DFT results

1. WMo3S8 (Pmm2), N substituting for S (site 1 of 4), 1 in 16: LDA (remark: doubtful: it includes the strain energy of another functional's geometry) substitutional energy 1.24 eV
2. ZnHg2Te3 (100) (Imm2, orthorhombic), film thickness 9.1 Å: TPSS electron affinity (EA) 4.14 eV
3. IrMn3 (0001) (P6_3/mmc, hexagonal), film thickness 4.0 Å: PBEsol (remark: doubtful) WF 5.17 eV
4. NiRuSi4 (P4/mmm): PET-OMat-S (machine-learned potential) volume 14.3 Å³/atom
5. LaAl2Ge2 (P-3m1), neutral Ge interstitial, under -1.5% of biaxial strain in the (0001) plane, 45-atom cell, from the pure elements: PBE+D3 (remark: doubtful: it includes the strain energy of another functional's geometry) ΔEf 1.60 eV
6. gamma-elemental iron (001), film thickness 14.0 Å: PBE (remark: not the ground state; doubtful) surface energy γ 2.54 J/m2; vs experiment: Fe (γ, Fm-3m): mean surface energy 2.15 J/m² (high temperature, printed temperature unit doubtful)
7. Zr2Hf4C3N3 (Cm, monoclinic), B_{C} defect (site 2 of 3), 8.33% B doping: PBE density of states within about 0.4 eV of the Fermi energy 0.214 states/eV per atom
8. FeTeO4F (C2/c, monoclinic): PBEsol (remark: not the ground state) formation energy per atom -1.07 eV atom⁻¹
9. AlIn4P4As (Cm, monoclinic): r2SCAN volume 25.1 Å³/atom
10. NbTiSr2O6 (I4/m, tetragonal), Ba_{Sr} defect, 1 in every 6 substituted: PBEsol density of states within about 0.4 eV of the Fermi energy 0.209 states/eV per atom
11. cadmium monoxide (110) (F-43m, cubic), film thickness 7.2 Å: LDA ionisation energy 6.17 eV
12. W2Zr2C3 (R3m, rhombohedral), Fe_{W} defect (site 1 of 2), 1 in every 8 substituted: PET-OMat-S (machine-learned potential) substitutional energy 0.89 eV
13. ReMo2WS8 (Pmm2, orthorhombic), neutral V_{S} defect (next to 1 Mo and 2 Re), periodic cell with 24 atoms: rev-vdW-DF2 (remark: doubtful: the average over energy may be far from the value at the Fermi level itself, and can even change the other way) density of states within about 0.4 eV of the Fermi energy 0.159 states/eV per atom
14. GeSb2Se4 (R-3m), neutral Sb interstitial, 28-atom cell: r2SCAN density of states within about 0.4 eV of the Fermi energy 0.401 states/eV per atom
15. VTa2C3 (001) (Immm, orthorhombic), film thickness 13.8 Å: PBE (remark: doubtful: it includes the strain energy of another functional's geometry) surface energy γ 3.57 J/m2
16. HfSeS (Cm, monoclinic): MS2 (remark: doubtful: it includes the strain energy of another functional's geometry) formation energy per atom -1.50 eV atom⁻¹
17. ReMo2S5Se (Cm, monoclinic), sheet, 1 monolayer: LDA cleavage energy 0.41 J/m2
18. Al12Pt3Cu (Im-3m, cubic): LDA (remark: doubtful: it includes the strain energy of another functional's geometry) formation energy per atom -0.36 eV atom⁻¹
19. Pd6Si2Ge (P-6): RPBE density of states within about 0.4 eV of the Fermi energy 0.223 states/eV per atom
20. In3Al2PAs4 (Cm), Zn substituting for Al (site 2 of 2), 1 in 6: PBEsol lattice parameter a 7.199 Å, unit cell dimension b 4.161 Å, cell parameter along the c axis 17.10 Å, average of the 4 shortest interatomic distances from the doping site 2.475 Å, atomic volume change ΔΩ/Ω0 -0.397 %
21. Cd2Mg3ZnO6 (P1): r2SCAN formation energy per atom -2.10 eV atom⁻¹
22. 3R-CaSi2 (R-3m), (10-11) surface, 9.7 Å film: r2SCAN (remark: doubtful: it includes the strain energy of another functional's geometry) surface energy γ 1.07 J/m2
23. CuPt-ordered Ga0.5Al0.5As (11-20) (R3m, rhombohedral), film thickness 8.1 Å: LDA ionisation energy 5.38 eV
24. ordered GaTe0.5Se0.5 (R3m, rhombohedral), sheet, thickness of 3 layers: PBE+D3(BJ) cleavage energy 0.34 J/m2
25. CoFe2Mn (110) (P4mm, tetragonal), film thickness 7.9 Å: PBEsol density of states within about 0.2 eV of the Fermi energy 1.224 states/eV per atom, spin polarization near the Fermi level 12.78 %, highest spin magnetic moment among all atomic sites 2.953 Bohr magnetons
26. CuCo2 (C2/m, monoclinic): RPBE density of states within about 0.2 eV of the Fermi energy 0.844 states/eV per atom, spin polarization near the Fermi level -61.34 %, highest spin magnetic moment among all atomic sites 1.655 Bohr magnetons
27. low cristobalite (silicon(IV) oxide), B_{Si} defect, 1 in every 8 substituted: revPBE+D3(BJ) theoretical maximum gap around the Fermi energy 5.581 eV, theoretical gap between the highest occupied and lowest unoccupied levels 0.200 eV; vs experiment: undoped SiO2 (phase not stated): band gap 9.0 eV (300 K)
28. SnMgSb2 (R3m, rhombohedral), Bi_{Sn} defect, 1 in every 7 substituted: MS2 (remark: doubtful: it includes the strain energy of another functional's geometry) substitutional energy 0.59 eV
29. ordered Hg0.5Mg0.5Te (11-20) (R3m, rhombohedral), film thickness 9.2 Å: LDA electron affinity (EA) 4.34 eV
30. GST-124 (R3m, rhombohedral), neutral Te_{i} defect, 28-atom cell, chemical potentials of the pure elements: PET-MAD-S 1.6 (machine-learned potential) (remark: doubtful: it includes the strain energy of another functional's geometry) ΔEf 2.12 eV
31. Zn4S2SeTe (010) (Cm, monoclinic), film thickness 8.1 Å: LDA (remark: doubtful: it includes the strain energy of another functional's geometry) surface energy γ 0.47 J/m2
32. GaAl5P6 (Cm), neutral Al vacancy (site 3 of 5), 36-atom cell: r2SCAN M_tot per cell 3 Bohr magnetons, highest spin magnetic moment among all atomic sites 0.297 Bohr magnetons